DFT results

Q: What does HSE06 give for Th2O3Se [P4/nmm]?
A: The calculated direct band gap is 2.07 eV.

Q: What does r²SCAN+U fit to orders, Monte Carlo give for Mn3VF8 [P-31m] (transition: Curie)?
A: The Curie temperature from energy mapping is 33 K.

Q: What does HSE06 give for Na2ZnSe2 [Ibam]?
A: The enthalpy of formation is -1.06 eV atom⁻¹.

Task: estimate the r2SCAN result for Rb2MgCdBr6 [P4/m].
Answer: total magnetic moment per atom 0.00 μB/atom

Task: estimate the PBE result for SrI2 [Pnma].
Answer: mass density 4.21 g/cc, energy relative to the most stable decomposition products 13 meV/atom and cohesive energy per atom 3.13 eV atom⁻¹
Experimentally, SrI2 (Pbca) has a density of 4.55 g/cm³ and a cohesive energy of 225.5 kcal/mol.

Q: What does PBE give for LiSmOSe [P4/nmm] (remark: 4f moments left out)?
A: The total magnetic moment per atom is 0.00 μB/atom.

Task: estimate the r2SCAN result for NaVN2 [I-42d].
Answer: enthalpy of formation -0.91 eV atom⁻¹

Q: What does r²SCAN+U give for AgCrF4 [Fdd2]?
A: The mass density is 5.09 g/cc.

Q: What does G0W0@r²SCAN give for BaMg3Te4 [I-42m] (start: r²SCAN)?
A: The smallest vertical quasi-particle gap at the G₀W₀ level with an r²SCAN reference is 2.61 eV and the direct QP gap minus fundamental QP gap (G_0W_0 from r2SCAN) is 0.02 eV.

Task: estimate the G0W0@r²SCAN (with r²SCAN's spin-orbit coupling added) result for aravaipaite (Pb3AlF9·H2O) [P-1].
Answer: smallest direct bandgap in single-shot GW (G₀W₀) with spin–orbit effects 7.39 eV and lowest direct bandgap relative to the fundamental bandgap (one-shot GW with spin-orbit interaction) 0.01 eV

Q: What does r2SCAN give for Pb2Ru2O7 [P2/c]?
A: The enthalpy of formation is -1.10 eV atom⁻¹.

Task: estimate the r2SCAN result for Ti3Co6Ge2As [I4/mmm].
Answer: total magnetic moment per atom 0.58 μB/atom

Q: What does mBJ give for HfGeTe4 [Cmc21]?
A: The calculated Eg^dir − Eg (mBJ) is 0.05 eV.

Task: estimate the r2SCAN result for PaRhP [P-3m1].
Answer: enthalpy of formation -1.26 eV atom⁻¹

Task: estimate the r2SCAN result for Be3PN [I212121].
Answer: mass density 2.51 g/cc and cohesive energy per atom 4.47 eV atom⁻¹

Q: What does PBE give for MgBeSi2N4 [Pc]?
A: The atomic volume is 9.7 Å³ per atom.

Q: What does r²SCAN+U give for CoMnTeO6 [P-421m]?
A: The calculated Eg is 0.08 eV.

Task: estimate the HSE06 result for Lu2Hf5O13 [P1].
Answer: calculated Eg 6.01 eV

Task: estimate the PBE result for RbNbN2 [R-3m].
Answer: enthalpy of formation -0.56 eV atom⁻¹

Q: What does r2SCAN give for GdRu4Sn6 [I-42m]?
A: The modulus of rigidity (G) is 63 GPa and the Young modulus is 162 GPa.

Q: What does r²SCAN+U give for VBr3 [C2/m] (remark: the magnetic order is undecided)?
A: The total magnetic moment per atom is 0.50 μB/atom.

Q: What does r²SCAN+U give for Ba2FeWO6 double perovskite [Fm-3m]?
A: The total magnetic moment per atom is 0.00 μB/atom.

Task: estimate the HSE06 result for Ca2BiF7 [I4/mmm].
Answer: enthalpy of formation -3.32 eV atom⁻¹

Task: estimate the r2SCAN result for RbCuFeF7 [P4mm].
Answer: mass density 3.83 g/cc and cohesive energy per atom 3.90 eV atom⁻¹